Computed values

cyclo[C(C(CH)(CH₃))CHCHC(CH₃)(O)CHCH]* + O* → cyclo[C(C(CH)(CH₃))CCHC(CH₃)(O)CHCH]* + OH* on Ru(101̄1) | harmonic transition-state theory on optB88-vdW//rev-vdW-DF2 (remark: the same calculation in rev-vdW-DF2 missed its lab check on barriers) | log10 of the forward rate constant in s⁻¹ (200 °C, per site at unit coverages) -2.2 | log10 of the forward rate constant in s⁻¹ (300 °C, per site at unit coverages) 0.4 | log10 of the forward rate constant in s⁻¹ (400 °C, per site at unit coverages) 2.3 | log10 of the backward rate constant in s⁻¹ (300 °C, per site at unit coverages) 1.4
NMe3 adsorbed on amorphous SiO2 with 4.1 F per nm², 0.69 intact molecules per nm² | r2SCAN+rVV10 (remark: not checked against measurements; one small patch, and a learned potential made the glass; the surface is metastable, as it has a lower form) | adsorption energy (negative if bound) -0.64 eV
gas-phase electron-impact dissociative ionization CHBr₂ + e⁻ → Br⁺ + CHBr + 2e⁻ | r2SCAN-D4//ωB97X-D3(BJ) (remark: not checked against measurements; a ground state's spin is unsure) | thermochemical threshold energy at 0 K 14.97 eV
clean (111) facet of Pt, butanethiol adsorbed, slab cell with a surface area of 1.07 nm² | RPBE//r2SCAN+rVV10 (remark: not checked against measurements; its electronic state is in doubt) | molecular adsorption energy (negative if bound) -0.33 eV
amorphous Al₂O₃ surface with an OH density of 7.2 nm⁻², reaction O-[C3H9Si]* + MoO2Cl2 → O-MoOCl2(O[C3H9Si])* at a full inhibitor layer of chlorotrimethylsilane (bound by SiMe3Cl + H* → SiC3H9* + HCl; 2.7 per nm²), slab cell with a surface area of 1.11 nm² | HSE06-D3(BJ)//r2SCAN+rVV10 (remark: not checked against measurements; one patch of a glass that a learned potential made; the slab has a lower form) | transition-state energy (relative to the separated reactants) 0.80 eV | activation barrier (from the adsorbed state) 1.53 eV | reaction energy (from the separated reactants to the adsorbed products) -0.59 eV
gas-phase reaction In(OMe)3 + HF → InF(OMe)2 + MeOH | PBE0-D3(BJ) (remark: not checked against measurements) | reaction enthalpy at 298 K -35.8 kJ/mol | reaction entropy at 298 K and 1 bar 40 J/(mol K)
adsorbed SF₆ on bare Co(0001), 1.19 intact molecules per nm² | r2SCAN+rVV10 (remark: at best metastable, as a reacted form is lower in r2SCAN+rVV10) | deformation energy of the surface 0.00 eV | deformation energy of the adsorbate 0.00 eV | interaction energy of the deformed adsorbate and surface -0.28 eV | nonlocal dispersion term of the adsorption energy -0.23 eV
InGaZnO4 (P2/m), Zr on Ga's site, with its cations ordered, in its lowest form at each charge | HSE06 (remark: not checked against measurements) | change in formation energy at a hydrostatic volume change of -1.5% (charge +1, Fermi level at the valence band top) 193 meV | change in formation energy at a hydrostatic volume change of +1.5% (charge +1, Fermi level at the valence band top) -188 meV | change in formation energy at -2% biaxial strain in the (001) plane (charge +1, Fermi level at the valence band top) -72 meV | change in formation energy at +2% biaxial strain in the (001) plane (charge +1, Fermi level at the valence band top) 104 meV | change in formation energy at -1% strain under uniaxial stress along [100] (charge +1, Fermi level at the valence band top) -17 meV | change in formation energy at +1% strain under uniaxial stress along [100] (charge +1, Fermi level at the valence band top) 16 meV
anatase TiO2 with 1 Dy for Ti and 1 F for O in 8 formula units, lowest arrangement found, stress-free, space group Cm, the ideal anatase cell's axes a ≤ b | PBEsol on r2SCAN+rVV10 geometries (remark: not checked against measurements; the anatase cell is probably only metastable) | mean Born effective charge of Ti along a 6.06 e | mean Born effective charge of Ti along b 6.46 e | mean Born effective charge of Ti along c 5.54 e | mean Born effective charge of Dy along a 3.54 e | mean Born effective charge of Dy along b 4.28 e | mean Born effective charge of Dy along c 4.32 e
amorphous oxide of Ga and Zn in the atomic ratio 2:1, H atom (neighbours Ga at 1.63 Å (which has 3 O), Ga at 1.84 Å (3 O); nearest O at 2.65 and 2.76 Å) at an O vacancy holding one H (charge 0; as H on metal; the missing O was bonded to 3 Ga; nearest metals Ga at 1.6 Å, Ga at 1.9 Å, Ga at 2.1 Å, Ga at 3.6 Å and Ga at 3.6 Å) | r2SCAN (remark: not checked against measurements; a learned potential made the glass; this form is never the stable one in HSE06) | isotropic ¹H hyperfine coupling 126 MHz | principal ¹H hyperfine value (smallest in size) 116 MHz | principal ¹H hyperfine value (middle in size) 118 MHz | principal ¹H hyperfine value (largest in size) 143 MHz
gas-phase ion-pair formation e⁻ + GaMePh → GaMe⁺ + Ph⁻ + e⁻ | ωB97M-V//ωB97X-D3(BJ) (remark: not checked against measurements) | thermochemical threshold energy at 0 K 8.51 eV
W_Ga near the a-HfO₂/a-InGaZnO₄ interface, distance from interface 1 into the amorphous InGaZnO₄: 2.8 Å | HISS (remark: one site in one model; shallow levels aren't counted) | stable charge with the Fermi level at the VBM of amorphous InGaZnO4 3 e | stable charge with the Fermi level at the CBM of amorphous InGaZnO4 1 e
the reaction SiFI* → SiF* + I* on Si-terminated tetragonal MoSi2(112) | harmonic transition-state theory on RPBE//rev-vdW-DF2 | log10 of the forward rate constant in s⁻¹ (200 °C) 11.5 | log10 of the forward rate constant in s⁻¹ (300 °C) 11.6 | log10 of the forward rate constant in s⁻¹ (400 °C) 11.7
a 4-atom Mo cluster on Mo(110), lowest heaped or upright form | r2SCAN+rVV10 | shortest Mo-Mo distance within the cluster 2.32 Å | shortest distance to a surface Mo atom 2.50 Å | net Bader charge on the cluster 0.10 e | net Hirshfeld spin moment on the cluster 0.0 μB | adhesion energy against the free cluster frozen in this shape (positive if bound) 13.24 eV
isolated neutral Na–Fe diatomic system, lowest electronic state identified | scalar-relativistic r2SCAN | energy of the next electron configuration found above the lowest (1.3 Å apart) 0.07 eV | energy of the next electron configuration found above the lowest (1.4 Å apart) 0.06 eV | energy of the next electron configuration found above the lowest (1.5 Å apart) 0.18 eV | energy of the next electron configuration found above the lowest (1.6 Å apart) 0.23 eV | energy of the next electron configuration found above the lowest (1.8 Å apart) 0.22 eV | energy of the next electron configuration found above the lowest (2 Å apart) 0.14 eV
AlMe3 adsorbed on bare CoSi2(111), ending in a Si-Co-Si trilayer, 0.91 intact molecules per nm² | r2SCAN+rVV10 (remark: at best metastable, as a reacted form is lower in r2SCAN+rVV10) | net Bader charge on the adsorbate 0.31 e | work function change on adsorption -0.41 eV
c-Si, complex of substitutional Ge and a native Si interstitial, C2v-symmetric defect, net charge +2 | RPBE at r2SCAN's lattice | mean distance from Si to 4 Si neighbours (for the defect's Si, 64-site cell, one k-point) 2.469 Å
gaseous Cu(dmap)⁺, doublet, cation of: (1-dimethylamino-2-propoxo)copper | ωB97X-D3(BJ) | zero-point energy 4.745 eV
elementary step CHOH* + * → HCO* + H* on Ir(111) | r2SCAN+rVV10//rev-vdW-DF2 (remark: not checked against measurements) | reaction energy (each species adsorbed separately) -0.40 eV
one Pt atom on free-standing graphene with a divacancy whose 4 rim atoms each carry one H | r2SCAN+rVV10 (remark: not checked against measurements; the highest hop lies on one face, not in the crossing; a lower state that displaces an atom of the sheet isn't counted) | barrier to pass through the sheet from its deepest site 1.38 eV
bismuth-doped 4H-SiC (P6_3mc) containing 3.0×10²¹ cm⁻³ of substitutional Bi_C (6.25% of that sublattice), dopants: neutral and periodic, site: hexagonal, neighbors: 4 Si, lattice: undoped r2SCAN, site symmetry: 3m, SOC: off | HSE06 on r2SCAN geometries (remark: not checked against measurements; another form is close in energy, and other methods may prefer it; the valence band edge is ill-defined) | theoretical mean energy of the second-lowest minority-spin Bi p level in the gap (above the valence band edge) 2.17 eV | theoretical bottom of the second-lowest minority-spin Bi p level in the gap (above the valence band edge) 2.15 eV | theoretical top of the second-lowest minority-spin Bi p level in the gap (above the valence band edge) 2.21 eV | filling of the second-lowest minority-spin Bi p level in the gap 31 % | share on Bi of the second-lowest minority-spin Bi p level in the gap 42 %
[Cu(C₆H₅O₇)(H₂O)₃]- in aqueous media, octahedral, doublet, ligand bound by 1 alcohol OH and 2 carboxyl O, protonated at coordinated alcohol O; ligand, in any protonation state: citrate | ωB97M-V/SMD//B3LYP-D4 with 12 explicit outer waters | total intrinsic atomic orbital charge on the outer waters -0.25 e
[VOF₄]2- (solvent: water), distorted square pyramidal, doublet | B3LYP-D4/C-PCM with no outer waters | highest harmonic wavenumber 980 cm-1
β-Si₃N₄, Hf on the Si site, charge-state-specific ground-state geometry | HSE06 (remark: not checked against measurements) | relaxation volume (charge 0) 12.2 Å³ | slope of the formation energy with tensile biaxial strain in the (001) plane (charge 0) -251 meV/% | slope of the formation energy with tensile strain under uniaxial stress along [100] (charge 0, minimum over orientations) -124 meV/% | slope of the formation energy with tensile strain under uniaxial stress along [100] (charge 0, maximum over orientations) -47 meV/%
the gas-phase dissociation Ge(CF3)⁺ (rearranged) → Ge + CF3⁺ | ωB97M-V//ωB97X-D3(BJ) (remark: not checked against measurements; an atom's spin-orbit lowering may be too small) | dissociation energy at 0 K 4.36 eV
gas-phase ion-pair formation e⁻ + Si(OMe)3(StBu) → Si(OMe)3⁺ + StBu⁻ + e⁻ | PBE0-D3(BJ)//ωB97X-D3(BJ) (remark: not checked against measurements) | thermochemical threshold energy at 0 K 8.19 eV
IrAl (Pm3̄m), freestanding 4.02-nm-thick (110)-oriented thin film, 19 atomic layers thick, [001] transport at 300 K, states projected onto atom-centered spheres | r2SCAN | share of the ballistic conductance carried by surface states (over 75% of their weight within 5 Å of the surface) 25 %
an isolated pair of neutral F and Re atoms, lowest electronic state found, relative to the separate atoms | scalar-relativistic LDA (remark: not checked against measurements) | interaction energy (0.2 Å apart) 10496.4 eV | interaction energy (0.25 Å apart) 6446.7 eV | interaction energy (0.3 Å apart) 4156.6 eV | interaction energy (0.35 Å apart) 2759.4 eV | interaction energy (0.4 Å apart) 1900.2 eV | interaction energy (0.45 Å apart) 1350.0 eV
F⁻ formation from gaseous NbF₂Cl by electron-induced ion-pair dissociation, leaving NbFCl⁺ | PBE0-D3(BJ)//ωB97X-D3(BJ) (remark: not checked against measurements) | thermochemical threshold energy at 0 K 10.64 eV
rutile TiO2 with 1 Pb for Ti and 1 O vacancy in 16 formula units, lowest arrangement found, stress-free, space group Cm, the ideal rutile cell's axes a ≤ b | PBEsol (remark: the same calculation in PBEsol on the r2SCAN+rVV10 structure missed its lab check; the rutile cell is partly reconstructed; the rutile cell can't hold a distortion that may lower it) | optical permittivity along a 6.82 | optical permittivity along b 6.82 | optical permittivity along c 8.06
the reaction (Cp)* → cyclo[CCHCHCHCH]* + H* on Si-terminated C54-TiSi2(111) | RPBE//rev-vdW-DF2 (remark: the surface itself rearranges) | activation barrier from the adsorbed reactant 1.05 eV
(O₂)_i in amorphous In–Ga–Zn–O (In:Ga:Zn = 1:3:2), at a site beside a void where it rests at charge 0 as a triplet O2 molecule, with O bonded to In at 2.39 Å, and O bonded to Zn at 2.41 Å | HSE06 (remark: a learned potential made the glass; not checked against measurements, and a related check on crystals missed; one site in one model) | effective correlation energy U 0.40 eV